{"formula": "SiC", "sg": "#186", "case": "substitutional C on the Si site at the (3,1) single Shockley stacking fault on the (0001) plane, 4H structure, Zhdanov indices listed towards the silicon face, 0 charge state, its cubic site in the unfaulted crystal taken as zero", "xc": "PBEsol on rescaled r2SCAN geometries (VASP)", "remark": "not checked against measurements", "segregation energy E_seg (negative if favorable) in locally cubic stacking, 0.9 Å from the fault center on the anion-face side [eV]": 0.025, "site energy at 1.6 Å from the fault center toward the cation face (hexagonal stacking) [eV]": 0.057, "segregation energy E_seg (negative if favorable) in locally cubic stacking, 3.5 Å from the fault center on the anion-face side [eV]": -0.009}